Computed values

Crystal  Symmetry  System  Theory  Remark  Magnetic moment [μB/atom]
monoclinic Ba₆Ni₂S₇O  #5  -  PBEsol+U  -  0.25
tetragonal Cs₂IrClBr₅(100) surface  #107  7.4 Å thick film  BEEF-vdW  -  0.11
rhombohedral Dy₂AuAl₆Si₄(10-11) surface  #166  3.6 Å thick film  DFT-PBEsol  not the ground state  0.72
Co6Pd  I4/mmm  (100) surface, 5.1 Å film  r2SCAN+rVV10  -  1.72
Fe3Co2Ni  P3m1  (11-20) surface, 6.1 Å film  HISS  not the ground state  2.34
Fe4Ni5  I4/mmm  (100) surface, 15.0 Å film  DFT-r2SCAN  -  1.71
hexagonal Mn₃Sn  #194  -  DFT-r2SCAN  -  2.11
Mn2FeCo  I4/mmm  (100) surface, 6.9 Å film  DFT-HSE06  -  3.07
rhombohedral Co₂AgCu(11-20) surface  #166  5.2 Å thick film  DFT-PBEsol  -  0.87
tetragonal SnMoO₄(110) surface  #109  4.7 Å thick film  N12  not the ground state  0.00
orthorhombic FeSb₂(010) surface  #58  9.6 Å thick film  DFT-PBEsol  -  0.44
tetragonal CaMnFeGe₂  #119  -  DFT (LDA)  -  0.64
monoclinic Ag₂Cr₂SnS₆(110) surface  #12  10.3 Å thick film  DFT-r2SCAN  -  0.55
rhombohedral Co₂TiSnO₆  #146  -  DFT-PBEsol  -  0.60
orthorhombic Mg₂FeGa₃  #63  -  optPBE-vdW  -  0.23
Fe₃CoNi  -  (11-20) slab, thickness ≈ 7 Å, Mn substituted for the outermost Fe  DFT-PBEsol  -  2.24